HSE06 (relaxed in HSE06) run on O interstitial in amorphous In-Ga-O (In:Ga = 3:1), at a site where it rests at charge 0 as a peroxide ion, with O bonded to In at 2.18 Å, In at 2.20 Å, In at 2.37 Å, and O bonded to Ga at 2.14 Å, In at 2.19 Å, Fermi level at the conduction band minimum, against ½O2 (remark: a learned potential made the glass; not checked against measurements, and a related check on crystals missed; one site in one model) finished: ΔE_f (charge -2) = -0.04 eV
HSE06 ΔSCF on r²SCAN geometries run on wurtzite BeO, fluorine-lithium pair (FO–LiBe), charge 0, atom: Li with 3 O at 1.79 to 1.80 Å and 1 F at 1.85 Å, part of the defect (remark: such values missed their lab check, which had only other elements) finished: Li 1s binding energy minus that of lithium substituting for beryllium in charge state -1 = 1.36 eV
CCSD(T)//ωB97X-D3(BJ) run on loss of F⁻ from ZrF4(CO) on gas-phase electron attachment to leave neutral ZrF3(CO) (remark: not checked against measurements) finished: 0 K thermochemical threshold energy = 3.31 eV
r²SCAN+rVV10 on rev-vdW-DF2 geometries run on bare Au(111) surface, ordered monolayer of the phosphonic acid C11H25O3P (R-PO(OH)2 → RPO3H* + ½ H2, R = undecyl), Γ = 3.43 molecules nm⁻², 1/cell (remark: not checked against measurements; without the herringbone reconstruction) finished: reaction energy per molecule relative to the uncoated surface and gas-phase molecules (negative = favorable) = -1.37 eV, bare-surface work function Φ_0 = 5.26 eV
DD-r²SCAN run on HfZrO4 in Pc, Sr on Hf's site, net spin 1 μB at charge +1 and 0 μB at charge 0 (remark: the same atoms are lower as another defect; the host also self-traps holes; such values missed their lab check) finished: optical ionization energy (vertical) for hole detrapping from charge +1 = 2.55 eV
DFT-PBEsol run on 8-formula-unit perovskite SrZrO3 cell containing 1 Zn and 2 Nb in place of Zr atoms, lowest-energy arrangement among those sampled, no residual stress, space group P-1, pseudocubic axes a ≤ b ≤ c, single domain, 0 K, constant-strain conditions (remark: not checked against measurements) finished: effective dielectric constant along the b axis over a ±1 MV/cm field range = 51.0, ΔP_b from 0 to 1 MV/cm (E ∥ b) = 4.43 μC/cm², energy stored per unit volume in a 1 MV/cm field parallel to b = 2.20 J/cm³
DFT-PBEsol run on B/Hf(0001) (single adatom) finished: d_min(adatom–Hf) at the lowest-energy adsorption site = 2.22 Å, adatom height at the lowest-energy site, relative to the outermost atom of the clean surface = 1.02 Å, absolute Hirshfeld spin moment of the adatom at its most stable site = 0.00 μB, E(hcp) − E(fcc) = -0.408 eV
harmonic transition-state theory on optB88-vdW//rev-vdW-DF2 run on the reaction HCN* → CN* + H* on Ir(111) precovered with 6.8 CN per nm², 1.03 nm² cell (remark: the same calculation in rev-vdW-DF2 missed its lab check on clean surfaces' barriers; the barrier may be too high, as the path starts above the reactants' lowest state; the layer rearranges into a higher form than its reference, and a lower one may exist; the search may have missed a lower arrangement of the layer) finished: log10 of the rate constant of the forward reaction in s⁻¹ at 200 °C = -5.5, log10 of the rate constant of the forward reaction in s⁻¹ at 300 °C = -2.2, log10 of the rate constant of the forward reaction in s⁻¹ at 400 °C = 0.1, log10 γ (reaction probability per gas-phase collision with the surface, no blocking by the layer, 300 °C) = -5.8
PBEsol on r²SCAN geometries run on AlRu in Pm-3m, No. 221, calcium diffusion by exchange with a vacancy, substitutional on the Ru site, paired with a Ru vacancy, chemical potentials limited by the elemental phases or spontaneous vacancy formation, competing compounds neglected (remark: the same calculation in r2SCAN missed its lab check; an upper bound; diffusion in real samples may be far faster) finished: Ru-rich activation energy for diffusion via equilibrium vacancies = 3.73 eV, Al-rich activation energy for diffusion via equilibrium vacancies = 2.48 eV
DFT-r2SCAN run on Si dangling bond (backed by three C) with added OH near the interface of SiO2 on the polar faces of 4H-SiC (model 2), 4H-SiC(0001) Si-face/SiO2, interface no. 1, 0.8 Å on the semiconductor side (remark: one site in one model; the site was built around H, so may be tight; a lower structure may be missing; its depth differs with its charge; not checked against measurements) finished: passivation reaction energy (negative if exothermic) exchanging atoms with O2 molecules and H2 molecules (Fermi level at mid-gap of 4H-SiC) = -4.43 eV, passivation ΔE (exothermic negative) for reaction with H2O giving off 1/2 H2, Fermi level at gap center of 4H-SiC = -1.94 eV
PBEsol on r²SCAN+rVV10 geometries run on short-circuited TiN(111)/Hf0.5Zr0.5O2(001)/TiN(111) capacitor with a polar Pca2_1 film and Ti-terminated electrodes, 8 cation planes thick, ordered alloy, rock-salt TiN strained to fit the film, abrupt single-domain model, polarization counted from cubic fluorite, with 1/2 O removed and 1/2 N added for each outermost cation at its top interface, polarized away from the top interface (remark: not checked against measurements; the film became distorted at an interface) finished: normal component of the electric field within the film (negative if directed against the polarisation) = -3.6 MV/cm
HSE06 on r²SCAN+rVV10 geometries run on calcium and niobium co-doped o-HfO2 (Pbcn), dopant contents 6.25% Ca and 12.5% Nb of cation sites, fully relaxed, single Hf26Nb4Ca2O64 SQS (remark: not checked against measurements) finished: offset of the highest occupied level from that of the polar Pca2_1 phase, aligned at the anions = -0.22 eV, anion-aligned conduction band edge, with the polar Pca21 phase's conduction band edge as zero = -0.06 eV
DFT-r2SCAN run on V_As near the interface of Al2O3 with cation-terminated In0.5Ga0.5As(001), 4.9 Å inside In0.5Ga0.5As from interface 1, the cation-terminated top In0.5Ga0.5As (001) surface capped by Al2O3 (remark: one site in one model; one charge is only metastable; the defect moves or rebonds away from this site; the same calculation in HSE06 missed its lab check) finished: E_t − E_v (-1/-3), In0.5Ga0.5As = 0.89 eV
DFT-HSE06 run on vacant O site near the interface of orthorhombic-phase HfO2(100) on amorphous SiO2, depth 1.8 Å in o-HfO2 (from interface 2), 3-fold Hf-coordinated site (remark: one site in one model) finished: total spin magnetisation in charge state -2 = 0.00 μB, shortest Hf-Hf distance across the vacancy in charge state -2 = 3.10 Å
harmonic transition-state theory on r²SCAN+rVV10//rev-vdW-DF2 run on the reaction Rh(acac)3* → Rh(CH3C(O)CHC(CH2)O)(acac)2* + H* on Rh(211) precovered with 10.1 H per nm², 1.78 nm² cell, acac: acetylacetonate (remark: the same calculation in rev-vdW-DF2 missed its lab check on clean surfaces' barriers; the slab's lower magnetic state isn't used; may be too fast, as any rise to the separated fragments isn't counted) finished: log10 of the rate constant of the forward reaction in s⁻¹ at 200 °C = 7.9, log10 of the rate constant of the forward reaction in s⁻¹ at 300 °C = 8.7, log10 of the rate constant of the forward reaction in s⁻¹ at 400 °C = 9.4
optB88-vdW//rev-vdW-DF2 run on elementary step Ni(PF3)4* → Ni(PF3)3* + PF3* over (Ni,Si)-terminated NiSi(010) indexed with b < a < c (remark: this method puts whole depositions too far uphill; the surface itself rearranges) finished: reaction energy at infinite separation of the adsorbed species = -1.42 eV